Computed values

| formula | space group | case | theory | remark | result |
|---|---|---|---|---|---|
| Re2Se3Te | - | sheet | DFT (LDA) | doubtful: it includes the strain energy of another functional's geometry | formation energy from the elements -0.10 eV/atom |
| CoNiSi4 | R-3m, rhombohedral | - | DFT-PBE | - | cell volume per atom 13.0 Å³ per atom |
| MgLa2S4 | Fd-3m, cubic | - | DFT-PBEsol | - | static k value 15.0 |
| 1T-HfSe2 | P-3m1 | - | optB88-vdW | - | elastic constant C33 37.70 GPa; elastic constant C44 9.75 GPa; Poisson's ratio (Voigt–Reuss–Hill average) 0.232 |